DFT results

Formula & Space group & Case & Theory & Surface energy [J/m²] & experimental value \\
\hline
Y2Zn5Si & Cmcm & (112) surface & r2SCAN & 1.40 & - \\
tetragonal Co6GaGe (cobalt gallium germanide) & P4/mmm & (100) surface & r2SCAN & 1.82 & - \\
FeB2 & Pnma & (101) surface, no spin & r2SCAN & 2.90 & - \\
orthorhombic SrZnO2 (strontium zinc oxide) & Pnma & (012) surface & r2SCAN & 1.10 & - \\
rhombohedral Mg3Ga2Se6 (magnesium gallium selenide) & R3 & (10-11) surface & r2SCAN & 0.51 & - \\
pyroxene-type BiGaO3(101) surface & - & - & r2SCAN & 0.69 & - \\
eta2-CuAl & C2/m & (31-2) surface & r2SCAN & 1.43 & - \\
GaP (gallium phosphide) & - & (110) surface & r2SCAN+rVV10 & 1.06 & surface energy = 0.94 J/m² ((110) face, fracture energy, fracture experiments) \\